First-principles data

According to RPBE, the Ru_Co defect (next to 6 Si and 2 Zr) in Zr3Co2Ni2Si5 (Pmm2, No. 25) (site fraction 1/4) (remark: doubtful: the average over energy may be far from the value at the Fermi level itself, and can even change the other way) has an average DOS within approximately ±0.4 eV of the Fermi level of 0.376 states/eV per atom.